First-principles data

Al2CNZr4 in P-3m1, no. 164 by GGA-PBEsol => formation enthalpy -0.97 eV/atom